DFT results

We ran ωB97M-V//r²SCAN+rVV10 on the reaction Hf(hfac)3* + Hhfac(g) → Hf(hfac)4* + H* (on O) at a top Hf atom (originally bonded to 5 O) on bare amorphous HfO2 (1.19 nm² cell) (remark: not checked against measurements; a state may be metastable; crowded by its periodic images; one patch of a glass that a learned potential made) and found that its reaction energy of the ligand's uptake is -1.08 eV. When the CsCl-type RhAl(110) / N-terminated rock-salt TiN(111) (7 atomic planes) / CsCl-type RhAl(110) junction (bottom-to-top order, 6:10:6 commensurate interface supercell (surface cells per layer), max. strain 1.7%, layer-to-layer twist of close-packed rows 19°, then 19°) is calculated with DFT-r2SCAN (remark: an idealized interface), the interlayer spacing (between the TiN and the upper RhAl) is 1.74 Å, the shortest N-Al distance (between the TiN and the upper RhAl) is 1.88 Å, the shortest N-Rh distance (between the TiN and the upper RhAl) is 2.06 Å, the shortest Ti-Al distance (between the TiN and the upper RhAl) is 2.79 Å and the shortest Ti-Rh distance (between the TiN and the upper RhAl) is 2.91 Å.